Sn5Se7 (C2/m) | r²SCAN+rVV10 | one-dimensional r.m.s. amplitude of vibration of tin atoms at 298 K 0.151 Å | one-dimensional r.m.s. amplitude of vibration of selenium atoms at 298 K 0.138 Å
LiDySe2 (lithium dysprosium selenide) (R-3m) | r²SCAN | one-dimensional r.m.s. amplitude of vibration of lithium atoms at 298 K 0.202 Å | one-dimensional r.m.s. amplitude of vibration of dysprosium atoms at 298 K 0.094 Å | one-dimensional r.m.s. amplitude of vibration of selenium atoms at 298 K 0.094 Å
BaLu2Te4 (barium lutetium telluride) (Pnma) | r²SCAN+rVV10 | one-dimensional r.m.s. amplitude of vibration of barium atoms at 298 K 0.107 Å | one-dimensional r.m.s. amplitude of vibration of lutetium atoms at 298 K 0.099 Å | one-dimensional r.m.s. amplitude of vibration of tellurium atoms at 298 K 0.099 Å
BaMnGe (barium manganese germanide) (P4/nmm) | r²SCAN | one-dimensional r.m.s. amplitude of vibration of barium atoms at 298 K 0.106 Å | one-dimensional r.m.s. amplitude of vibration of manganese atoms at 298 K 0.103 Å | one-dimensional r.m.s. amplitude of vibration of germanium atoms at 298 K 0.099 Å
Pa6NpN12 (protactinium neptunium nitride) (R-3) | r²SCAN | one-dimensional r.m.s. amplitude of vibration of protactinium atoms at 298 K 0.052 Å | one-dimensional r.m.s. amplitude of vibration of neptunium atoms at 298 K 0.048 Å | one-dimensional r.m.s. amplitude of vibration of nitrogen atoms at 298 K 0.074 Å
Ba6Te3Se2S (C2/m) | r²SCAN+rVV10 | one-dimensional r.m.s. amplitude of vibration of barium atoms at 298 K 0.107 Å | one-dimensional r.m.s. amplitude of vibration of tellurium atoms at 298 K 0.109 Å | one-dimensional r.m.s. amplitude of vibration of selenium atoms at 298 K 0.109 Å | one-dimensional r.m.s. amplitude of vibration of sulfur atoms at 298 K 0.114 Å
C2H3BF4LiN (P21/c) | r²SCAN+rVV10 | one-dimensional r.m.s. amplitude of vibration of lithium atoms at 298 K 0.180 Å | one-dimensional r.m.s. amplitude of vibration of boron atoms at 298 K 0.171 Å | one-dimensional r.m.s. amplitude of vibration of carbon atoms at 298 K 0.186 Å | one-dimensional r.m.s. amplitude of vibration of nitrogen atoms at 298 K 0.205 Å | one-dimensional r.m.s. amplitude of vibration of hydrogen atoms at 298 K 0.315 Å | one-dimensional r.m.s. amplitude of vibration of fluorine atoms at 298 K 0.216 Å
Y3AuO6 (P-1) | r²SCAN | one-dimensional r.m.s. amplitude of vibration of yttrium atoms at 298 K 0.070 Å | one-dimensional r.m.s. amplitude of vibration of gold atoms at 298 K 0.060 Å | one-dimensional r.m.s. amplitude of vibration of oxygen atoms at 298 K 0.079 Å
BaAg6O4 (barium silver oxide) (Pnna) | r²SCAN | one-dimensional r.m.s. amplitude of vibration of silver atoms at 298 K 0.151 Å | one-dimensional r.m.s. amplitude of vibration of barium atoms at 298 K 0.119 Å | one-dimensional r.m.s. amplitude of vibration of oxygen atoms at 298 K 0.144 Å
CuMn(PO4)2 (P21/m) | r²SCAN+U | one-dimensional r.m.s. amplitude of vibration of copper atoms at 298 K 0.085 Å | one-dimensional r.m.s. amplitude of vibration of manganese atoms at 298 K 0.093 Å | one-dimensional r.m.s. amplitude of vibration of phosphorus atoms at 298 K 0.078 Å | one-dimensional r.m.s. amplitude of vibration of oxygen atoms at 298 K 0.103 Å
intermetallic TbGa3 (P63/mmc) | r²SCAN | one-dimensional r.m.s. amplitude of vibration of terbium atoms at 298 K 0.082 Å | one-dimensional r.m.s. amplitude of vibration of gallium atoms at 298 K 0.091 Å
ZnInGaO4 (Cmcm) | r²SCAN | one-dimensional r.m.s. amplitude of vibration of zinc atoms at 298 K 0.086 Å | one-dimensional r.m.s. amplitude of vibration of indium atoms at 298 K 0.066 Å | one-dimensional r.m.s. amplitude of vibration of gallium atoms at 298 K 0.070 Å | one-dimensional r.m.s. amplitude of vibration of oxygen atoms at 298 K 0.081 Å